crystal & symmetry & system & functional & result \\
\hline
TiMo7N8 & P-6m2 & - & rMS-RPBEl & average DOS within approximately ±0.4 eV of the Fermi level 0.396 states/eV per atom \\
YPt$_{2}$B & P3$_{2}$12 & Ni on the Pt site, 1/18 substitution & r²SCAN & ΔE$_{sub}$ 1.22 eV \\